Computed values

We ran RPBE on ordered Ta0.5Nb0.5P (space group Imm2, #44) and found that its ΔEf is -0.95 eV/atom.
When pyrochlore Bi2Sn2O7 (space group Fd-3m, #227) is calculated with r2SCAN meta-GGA, the ΔEf is -1.61 eV/atom.
When Hf3Si3N8 (space group R3, #146) is calculated with RPBE (remark: doubtful: it includes the strain energy of another functional's geometry), the ΔEf is -0.86 eV/atom.
When bixbyite La2O3 is calculated with r2SCAN meta-GGA (remark: doubtful: it includes the strain energy of another functional's geometry), the ΔEf is -3.76 eV/atom. Experimentally, La2O3 (A-type hexagonal, P-3m1) has a formation enthalpy of -3.7181 eV/atom.
When ordered Hg0.8Zn0.2S0.4Te0.6 (space group R3m, #160) is calculated with PET-OMat-S (machine-learned potential), the ΔEf is -0.18 eV/atom.
When PtPdTe2S2 (space group P2/m, #10) is calculated with r2SCAN meta-GGA, the ΔEf is -0.36 eV/atom.
When Zr2Co2In (space group P4/mbm, #127) is calculated with DFT (PBE), the ΔEf is -0.36 eV/atom.
We ran DFT (PBEsol) on ZnSnAs2 (space group P3m1) (remark: doubtful: it includes the strain energy of another functional's geometry) and found that its ΔEf is -0.10 eV/atom. When ZnSnAs2 (I-42d) is measured, the formation enthalpy is -58.6 kJ/mol.